According to r2SCAN+D3(BJ)-ATM+SOC, a neutral vacant zirconium site in tetragonal zirconium tantalum carbide ZrTa3C4 [No. 139] (supercell size: 32 atoms) has a density of states within about 0.4 eV of the Fermi level of 0.232 states/eV per atom.
According to HISS, a scandium dopant on a niobium site (site 4 of 4) in cubic Nb15Rh intermetallic [No. 221] (on 1 of 30 sublattice sites) has a density of states within about 0.4 eV of the Fermi level of 0.938 states/eV per atom.
According to HSE06, orthorhombic CuAgP2Se2 [No. 26] has a density of states within about 0.4 eV of the Fermi level of 0.073 states/eV per atom.
At the HSE06 level, tetragonal Pd9CuBi2 intermetallic [No. 123] shows a density of states within about 0.4 eV of the Fermi level of 0.446 states/eV per atom.
According to r²SCAN, Hg substituting for Zn in Mg3Pt3Zn2 [P63/mcm] (1 in 8) has a density of states within about 0.4 eV of the Fermi level of 0.323 states/eV per atom.
According to HSE06, tetragonal La2Rh4Ge3Si [No. 115] has a density of states within about 0.4 eV of the Fermi level of 0.462 states/eV per atom.
At the PBEsol level, monoclinic strontium copper silicide SrCuSi2 [No. 11] shows a density of states within about 0.4 eV of the Fermi level of 0.351 states/eV per atom.
According to PBEsol, Mo substituting for Mn in MnAg3Se4 [I-42m] (1 in 4) has a density of states within about 0.4 eV of the Fermi level of 0.412 states/eV per atom, a spin polarisation near the Fermi level of 49.21 %, a net spin moment of the cell of 7.081 μB and a largest spin moment on one atom of 2.748 μB.
At the LDA level, MnSn2 [I4/mcm] shows a density of states within about 0.4 eV of the Fermi level of 0.683 states/eV per atom, a spin polarisation near the Fermi level of -23.06 % and a largest spin moment on one atom of 2.031 μB. Measurements on MnSn2 (I4/mcm) find an ordered moment of 2.33 μB (tetragonal, for Mn, 4.2 K).
According to PBEsol, Ta substituting for Zr in rock-salt ZrN [Fm-3m] (1 in 27) has a density of states within about 0.4 eV of the Fermi level of 0.320 states/eV per atom.
According to HSE06, a neutral vacant sulfur site (site 1 of 3) in a sheet of iron niobium sulfide FeNb2S6 (supercell size: 27 atoms) has a density of states within about 0.4 eV of the Fermi level of 0.112 states/eV per atom, a spin polarisation near the Fermi level of 20.66 %, a net spin moment of the cell of 8 μB and a largest spin moment on one atom of 3.268 μB.
According to PBEsol, a neutral gold-on-niobium antisite defect (site 2 of 7) in orthorhombic Nb13Au3 intermetallic [No. 38] (supercell size: 32 atoms) has a density of states within about 0.4 eV of the Fermi level of 0.846 states/eV per atom.